Computed values

| Compound | System | Theory | Remark | Quadrupole coupling eQVzz/h of ⁹¹Zr [MHz] | Net spin on the atom (in its Voronoi cell) [electrons] |
|---|---|---|---|---|---|
| m-zirconium dioxide | Zr-site Ga neighboring O-site N (GaZr–NO), charge +1, spin 1/2, on the O site with 3 Zr at a mean 2.09 Å, about C1 symmetry, nucleus: Zr with 7 O at 2.02 to 2.37 Å, 3.29 Å from the atom with the most spin | r2SCAN on HSE06 geometries | this charge is never the stable one | 37.7 | 0.009 |